La$_3$SnN in Imm2 by SG4 → volume 27.3 Å³ per atom